DFT results

When Na4K2I5Cl (C2/m) (+1.2% shear strain between [010] and [001]) is calculated with DFT-HSE06, the average electron effective mass is 0.32 m₀.
When tetragonal SnPtS₄ (P4̄m2) is calculated with DFT-r2SCAN, the average electron effective mass is 0.59 m₀.